Computed values

Within hybrid DFT (HSE06), a substitutional Al impurity at the Si site adjacent to an interstitial Na atom in α-quartz SiO₂ (ground-state configuration in each charge state) (remark: not checked against measurements) is found to have an Ω_rel for q = +1 with EF at the valence-band maximum of 25.1 Å3 and a relaxation volume (charge state +1, electron reservoir at the CBM) of 41.9 Å3.
Within DFT (r2SCAN), an interstitial N atom adjacent to a vacant Al site in cubic Al₃Lu in Pm-3m is found to have a point-defect relaxation volume from a 216-site supercell calculation of 6.5 Å3, a nearest defect atom–Al distance of 1.92 angstrom, a separation between the N defect and the vacancy center of 2.27 angstrom and a Q_Bader(N), defect atom of -2.46 e.
F on O's site next to F on O's site in wurtzite BeO in P63mc (in its lowest form at each charge) was studied in hybrid DFT (HSE06) (remark: not checked against measurements), where its relaxation volume in charge state 0 equals 8.6 Å3, its biaxial strain coefficient of the formation energy, (001) plane, tensile strain positive, charge state q = 0 equals -308 meV/%, its lowest slope of formation energy vs. tensile strain among defect orientations, uniaxial stress along [100], charge 0 equals -155 meV/% and its strain sensitivity of the defect formation energy under [100] uniaxial tensile stress, signed maximum over orientations (q = 0) equals -91 meV/%.
A substitutional Ag impurity at the Zn site adjacent to a substitutional Sn impurity at the Zn site in zincite (ZnO) (ground-state configuration in each charge state) was studied in DFT (r2SCAN) (remark: not checked against measurements), where its Ω_rel for q = +1 with EF at the valence-band maximum equals 18.1 Å3, its relaxation volume (charge state +1, electron reservoir at the CBM) equals 19.8 Å3, its slope of defect formation energy vs. (001) biaxial tensile strain, charge state +1, Fermi level at VBM equals -265 meV/%, its dE_f/dε for uniaxial stress ∥ [100] (ε > 0 in tension, q = +1, EF = E_VBM, min. over orientations) equals -81 meV/% and its upper limit over orientations of the formation energy vs. tensile strain slope, uniaxial stress along [100], charge +1, Fermi energy at the valence band edge equals -64 meV/%.
A substitutional S impurity at the O site adjacent to an interstitial F atom in monoclinic HfO₂ (ground-state configuration in each charge state) was studied in DFT (r2SCAN) (remark: not checked against measurements), where its Ω_rel for q = +1 with EF at the valence-band maximum equals 16.3 Å3, its relaxation volume (charge state +1, electron reservoir at the CBM) equals 17.2 Å3, its slope of defect formation energy vs. (001) biaxial tensile strain, charge state +1, Fermi level at VBM equals -104 meV/% and its dE^f/dε under [100] uniaxial tension, charge state +1, EF = EV equals -82 meV/%.
Within hybrid DFT (HSE06), a substitutional Ga impurity at the Al site adjacent to a substitutional Hf impurity at the Al site in alpha-Al₂O₃ (ground-state configuration in each charge state) (remark: not checked against measurements) is found to have an Ω_rel for q = +1 with EF at the valence-band maximum of 13.3 Å3, a relaxation volume (charge state +1, electron reservoir at the CBM) of 21.5 Å3, a slope of defect formation energy vs. (001) biaxial tensile strain, charge state +1, Fermi level at VBM of -290 meV/% and a dE^f/dε under [100] uniaxial tension, charge state +1, EF = EV of -102 meV/%.
Within DFT (r2SCAN), a substitutional Au dopant adjacent to interstitial Si in c-Si (ground-state configuration in each charge state) is found to have an Ω_rel for q = -1 with EF at the valence-band maximum of 14.0 Å3, a relaxation volume (charge state -1, electron reservoir at the CBM) of 16.8 Å3, a slope of defect formation energy vs. (001) biaxial tensile strain, charge state -1, Fermi level at VBM of -107 meV/%, a dE_f/dε for uniaxial stress ∥ [110] (ε > 0 in tension, q = -1, EF = E_VBM, min. over orientations) of -87 meV/% and an upper limit over orientations of the formation energy vs. tensile strain slope, uniaxial stress along [110], charge -1, Fermi energy at the valence band edge of -13 meV/%.
Within DD-r2SCAN, Ti on Y's site in cubic Y2O3 in Ia-3 (in its lowest form at each charge) (remark: not checked against measurements) is found to have a relaxation volume in charge state 0 of -10.6 Å3.
Within DFT (r2SCAN), a substitutional Al dopant adjacent to a substitutional P dopant in diamond-cubic Ge (ground-state configuration in each charge state) is found to have a relaxation volume in charge state 0 of -2.8 Å3, a biaxial strain coefficient of the formation energy, (001) plane, tensile strain positive, charge state q = 0 of 16 meV/%, a lowest slope of formation energy vs. tensile strain among defect orientations, uniaxial stress along [110], charge 0 of 6 meV/% and a strain sensitivity of the defect formation energy under [110] uniaxial tensile stress, signed maximum over orientations (q = 0) of 9 meV/%.
A substitutional Sb impurity at the In site in zincblende InP (ground-state configuration in each charge state) was studied in DFT (r2SCAN), where its relaxation volume in charge state 0 equals 12.4 Å3, its biaxial strain coefficient of the formation energy, (001) plane, tensile strain positive, charge state q = 0 equals -48 meV/% and its strain coefficient of the formation energy for uniaxial stress along [110], tension positive, charge state q = 0 equals -24 meV/%.
A substitutional N impurity at the O site adjacent to a substitutional Sc impurity at the Hf site in ordered Hf₀.₅Zr₀.₅O₂ in Pc (ordered alloy, lowest-energy configuration for each charge state) was studied in DD-r2SCAN (remark: not checked against measurements), where its Ω_rel for q = +2 with EF at the valence-band maximum equals 3.7 Å3, its relaxation volume (charge state +2, electron reservoir at the CBM) equals 8.0 Å3, its slope of defect formation energy vs. (001) biaxial tensile strain, charge state +2, Fermi level at VBM equals -77 meV/% and its dE^f/dε under [100] uniaxial tension, charge state +2, EF = EV equals -2 meV/%.
Within DD-r2SCAN, a substitutional Be impurity at the B site adjacent to a substitutional Si impurity at the B site in cubic BAs (ground-state configuration in each charge state) (remark: not checked against measurements) is found to have a relaxation volume in charge state 0 of 19.1 Å3, a minimum dE_f/dε over defect orientations for biaxial tensile strain in the (001) plane, charge state 0 of -270 meV/%, a largest (most positive or least negative) strain derivative of the formation energy among defect orientations, (001) biaxial tension, q = 0 of -257 meV/%, a lowest slope of formation energy vs. tensile strain among defect orientations, uniaxial stress along [110], charge 0 of -133 meV/% and a strain sensitivity of the defect formation energy under [110] uniaxial tensile stress, signed maximum over orientations (q = 0) of -120 meV/%.
A substitutional Sc impurity at the Ga site adjacent to a vacant Ga site in wurtzite GaN (ground-state configuration in each charge state) was studied in DFT (r2SCAN) (remark: not checked against measurements), where its Ω_rel for q = -1 with EF at the valence-band maximum equals 7.3 Å3, its relaxation volume (charge state -1, electron reservoir at the CBM) equals 1.6 Å3, its slope of defect formation energy vs. (001) biaxial tensile strain, charge state -1, Fermi level at VBM equals -162 meV/%, its dE_f/dε for uniaxial stress ∥ [100] (ε > 0 in tension, q = -1, EF = E_VBM, min. over orientations) equals -56 meV/% and its upper limit over orientations of the formation energy vs. tensile strain slope, uniaxial stress along [100], charge -1, Fermi energy at the valence band edge equals -53 meV/%.
Within DFT (r2SCAN), F trapped at a vacancy of Zr in ZrSi2 in Cmcm (F next to 1 Si, host Si displaced off the lattice sites) (remark: rough, from a coarse k-mesh) is found to have a V_rel of -3.5 Å3.
A substitutional Mg impurity at the Ga site adjacent to an interstitial Li atom in zincblende GaAs in F-43m (ground-state configuration in each charge state) was studied in hybrid DFT (HSE06), where its relaxation volume in charge state 0 equals 14.4 Å3, its minimum dE_f/dε over defect orientations for biaxial tensile strain in the (001) plane, charge state 0 equals -79 meV/%, its largest (most positive or least negative) strain derivative of the formation energy among defect orientations, (001) biaxial tension, q = 0 equals -66 meV/%, its lowest slope of formation energy vs. tensile strain among defect orientations, uniaxial stress along [110], charge 0 equals -38 meV/% and its strain sensitivity of the defect formation energy under [110] uniaxial tensile stress, signed maximum over orientations (q = 0) equals -26 meV/%.
A substitutional Li impurity at the Mg site adjacent to a substitutional Li impurity at the Mg site in B1 MgO (ground-state configuration in each charge state) was studied in hybrid DFT (HSE06) (remark: not checked against measurements), where its Ω_rel for q = -1 with EF at the valence-band maximum equals 0.8 Å3 and its relaxation volume (charge state -1, electron reservoir at the CBM) equals -9.5 Å3.
A substitutional Hf impurity at the Al site adjacent to a substitutional Y impurity at the Al site in wurtzite AlN in P6₃mc (ground-state configuration in each charge state) was studied in DD-r2SCAN (remark: not checked against measurements), where its Ω_rel for q = -1 with EF at the valence-band maximum equals 22.9 Å3, its relaxation volume (charge state -1, electron reservoir at the CBM) equals 15.9 Å3, its slope of defect formation energy vs. (001) biaxial tensile strain, charge state -1, Fermi level at VBM equals -710 meV/%, its dE_f/dε for uniaxial stress ∥ [100] (ε > 0 in tension, q = -1, EF = E_VBM, min. over orientations) equals -258 meV/% and its upper limit over orientations of the formation energy vs. tensile strain slope, uniaxial stress along [100], charge -1, Fermi energy at the valence band edge equals -250 meV/%.
A N-on-O antisite adjacent to an interstitial H atom in orthorhombic Si₂N₂O in Cmc2₁ (ground-state configuration in each charge state) was studied in HSEsol (remark: not checked against measurements), where its relaxation volume in charge state 0 equals 0.5 Å3, its biaxial strain coefficient of the formation energy, (001) plane, tensile strain positive, charge state q = 0 equals -32 meV/% and its strain coefficient of the formation energy for uniaxial stress along [100], tension positive, charge state q = 0 equals -37 meV/%.
A substitutional Zn impurity at the Cu site adjacent to an interstitial H atom in cubic Cu₂O in Pn-3m (ground-state configuration in each charge state) was studied in hybrid DFT (HSE06) (remark: not checked against measurements), where its relaxation volume in charge state 0 equals 5.3 Å3, its minimum dE_f/dε over defect orientations for biaxial tensile strain in the (001) plane, charge state 0 equals -32 meV/%, its largest (most positive or least negative) strain derivative of the formation energy among defect orientations, (001) biaxial tension, q = 0 equals 30 meV/%, its lowest slope of formation energy vs. tensile strain among defect orientations, uniaxial stress along [110], charge 0 equals -12 meV/% and its strain sensitivity of the defect formation energy under [110] uniaxial tensile stress, signed maximum over orientations (q = 0) equals 13 meV/%.
A substitutional Ta impurity at the Ga site in cubic GaP (ground-state configuration in each charge state) was studied in hybrid DFT (HSE06) (remark: not checked against measurements), where its Ω_rel for q = +1 with EF at the valence-band maximum equals 8.4 Å3, its relaxation volume (charge state +1, electron reservoir at the CBM) equals 5.1 Å3, its (dE_f/dε_∥)_min over orientations, (001) biaxial strain, tension positive, q = +1, EF = E_VBM equals -65 meV/%, its (dE_f/dε_∥)_max over orientations, (001) biaxial strain, tension positive, q = +1, EF = E_VBM equals -27 meV/%, its dE_f/dε for uniaxial stress ∥ [110] (ε > 0 in tension, q = +1, EF = E_VBM, min. over orientations) equals -32 meV/% and its upper limit over orientations of the formation energy vs. tensile strain slope, uniaxial stress along [110], charge +1, Fermi energy at the valence band edge equals -13 meV/%.
Within DFT (r2SCAN), an interstitial Al atom in quartz-type GeO₂ (in the lowest-lying minimum on its diffusion path) (remark: not checked against measurements) is found to have an Ω_rel for q = +1 with EF at the valence-band maximum of 28.1 Å3 and a relaxation volume (charge state +1, electron reservoir at the CBM) of 34.8 Å3.
Within DD-r2SCAN, a substitutional Ge impurity at the Zn site in cubic ZnTe in F-43m (ground-state configuration in each charge state) (remark: not checked against measurements) is found to have an Ω_rel for q = +1 with EF at the valence-band maximum of 14.4 Å3, a relaxation volume (charge state +1, electron reservoir at the CBM) of 31.3 Å3, a slope of defect formation energy vs. (001) biaxial tensile strain, charge state +1, Fermi level at VBM of -42 meV/% and a dE^f/dε under [110] uniaxial tension, charge state +1, EF = EV of -21 meV/%.
Within DD-r2SCAN, a substitutional Be impurity at the Ga site adjacent to a substitutional Cl impurity at the O site in β-Ga₂O₃ in C2/m (ground-state configuration in each charge state) (remark: not checked against measurements) is found to have a relaxation volume in charge state 0 of 1.2 Å3, a biaxial strain coefficient of the formation energy, (001) plane, tensile strain positive, charge state q = 0 of 77 meV/% and a strain coefficient of the formation energy for uniaxial stress along [100], tension positive, charge state q = 0 of 33 meV/%.
Within DD-r2SCAN, a substitutional Ge impurity at the Zr site adjacent to a substitutional Sr impurity at the Zr site in monoclinic ZrO₂ (ground-state configuration in each charge state) (remark: not checked against measurements) is found to have an Ω_rel for q = -2 with EF at the valence-band maximum of 11.1 Å3, a relaxation volume (charge state -2, electron reservoir at the CBM) of 10.5 Å3, a slope of defect formation energy vs. (001) biaxial tensile strain, charge state -2, Fermi level at VBM of -110 meV/% and a dE^f/dε under [100] uniaxial tension, charge state -2, EF = EV of -144 meV/%.
An added S atom in orthorhombic TiSi₂ in Fddd (on the Si sublattice, displacing the host Si, axes ordered a < b < c) was studied in DFT (r2SCAN), where its point-defect relaxation volume from a 192-site supercell calculation equals 17.6 Å3, its nearest defect atom–Ti distance equals 2.47 angstrom and its Q_Bader(S), defect atom equals -1.16 e.
A substitutional Cd impurity at the Sn site in rutile SnO₂ (ground-state configuration in each charge state) was studied in DFT (r2SCAN) (remark: not checked against measurements), where its Ω_rel for q = -2 with EF at the valence-band maximum equals 11.0 Å3, its relaxation volume (charge state -2, electron reservoir at the CBM) equals -6.2 Å3, its slope of defect formation energy vs. (001) biaxial tensile strain, charge state -2, Fermi level at VBM equals -164 meV/% and its dE^f/dε under [100] uniaxial tension, charge state -2, EF = EV equals -33 meV/%.
Within hybrid DFT (HSE06), a vacant Zn site in zincblende ZnSe (ground-state configuration in each charge state) (remark: not checked against measurements) is found to have an Ω_rel for q = -1 with EF at the valence-band maximum of -9.6 Å3, a relaxation volume (charge state -1, electron reservoir at the CBM) of -21.2 Å3, a slope of defect formation energy vs. (001) biaxial tensile strain, charge state -1, Fermi level at VBM of 32 meV/%, a dE_f/dε for uniaxial stress ∥ [110] (ε > 0 in tension, q = -1, EF = E_VBM, min. over orientations) of 3 meV/% and an upper limit over orientations of the formation energy vs. tensile strain slope, uniaxial stress along [110], charge -1, Fermi energy at the valence band edge of 29 meV/%.
Within DFT (r2SCAN), oxygen trapped by the silicon vacancy in tetragonal MoSi₂ in I4/mmm (oxygen with 2 Si and 1 Mo in its coordination shell) (remark: rough, from a coarse k-mesh) is found to have a V_rel of 1.6 Å3.
Within DFT (r2SCAN), a substitutional vanadium impurity at the Si site in zincblende SiC (ground-state configuration in each charge state) (remark: not checked against measurements) is found to have an Ω_rel for q = -1 with EF at the valence-band maximum of 6.0 Å3, a relaxation volume (charge state -1, electron reservoir at the CBM) of 6.4 Å3, a slope of defect formation energy vs. (001) biaxial tensile strain, charge state -1, Fermi level at VBM of -114 meV/% and a dE^f/dε under [110] uniaxial tension, charge state -1, EF = EV of -61 meV/%.
A substitutional Y impurity at the Hf site adjacent to a vacant O site in hafnon (HfSiO₄) (ground-state configuration in each charge state) was studied in DFT (r2SCAN) (remark: the pair may not be bound; not checked against measurements), where its Ω_rel for q = -2 with EF at the valence-band maximum equals 7.1 Å3 and its relaxation volume (charge state -2, electron reservoir at the CBM) equals -0.9 Å3.
Within hybrid DFT (HSE06), a substitutional Si impurity at the La site adjacent to a substitutional Si impurity at the La site in hexagonal La₂O₃ (ground-state configuration in each charge state) (remark: not checked against measurements) is found to have a relaxation volume in charge state 0 of -5.0 Å3, a biaxial strain coefficient of the formation energy, (001) plane, tensile strain positive, charge state q = 0 of 283 meV/%, a lowest slope of formation energy vs. tensile strain among defect orientations, uniaxial stress along [100], charge 0 of -1 meV/% and a strain sensitivity of the defect formation energy under [100] uniaxial tensile stress, signed maximum over orientations (q = 0) of 84 meV/%.
Au on Ga's site in CuAu-I ordered InGaAs2 in P-4m2 (an ordered alloy, in its lowest form at each charge) was studied in DFT (r2SCAN) (remark: the spin is unsure; not checked against measurements), where its relaxation volume in charge state 0 equals 2.9 Å3, its biaxial strain coefficient of the formation energy, (001) plane, tensile strain positive, charge state q = 0 equals -126 meV/% and its change in defect formation energy per % tensile strain, uniaxial stress along tetragonal [100], in charge state 0 equals -62 meV/%.